First-principles data

According to PET-OMat-S (machine-learned potential), IrNi$_7$Si$_8$ (iridium nickel silicide) [Cm] (biaxial ε$_∥$ = +2%, (001) plane) has an average volume per atom of 12.7 Å³ per atom.